Calculated properties

Crystal; Space group; Case; Theory; Result
Ba6Au2Al; Fmmm; -; r2SCAN+SOC; density of states within about 0.4 eV of the Fermi level 0.853 states/eV per atom
orthorhombic Ta3MoAsP3; #38; substitutional vanadium impurity at the Mo site, V doping level: 25%; GGA-PBEsol; density of states within about 0.4 eV of the Fermi level 0.310 states/eV per atom
Ni9ZnGa2; P4/mmm; -; r²SCAN; "density of states within about 0.4 eV of the Fermi level 0.727 states/eV per atom; spin polarisation near the Fermi level -52.65 %; largest spin moment on one atom 0.499 μB"
2H-NbTe2; -; neutral Te self-interstitial, simulation box of 24 atoms; r2SCAN+rVV10; density of states within about 0.4 eV of the Fermi level 0.425 states/eV per atom
triclinic CuAl7; #1; neutral Al vacancy (next to 10 Al and 2 Cu), simulation box of 32 atoms; HSE; density of states within about 0.4 eV of the Fermi level 0.301 states/eV per atom
anti-ThCr2Si2-type La2BiO2; -; substitutional Ru impurity at the Bi site, 1 out of 5; r²SCAN; "density of states within about 0.4 eV of the Fermi level 0.207 states/eV per atom; spin polarisation near the Fermi level -13.90 %; net spin moment of the cell 1.988 μB; largest spin moment on one atom 2.315 μB"
trigonal EuMg2Sb2; #164; -; HSE; "density of states within about 0.4 eV of the Fermi level 0.008 states/eV per atom; largest spin moment on one atom 6.944 μB"
rhombohedral Ta6Nb; #148; neutral Ta on the Nb site, simulation box of 35 atoms; MS1; density of states within about 0.4 eV of the Fermi level 1.352 states/eV per atom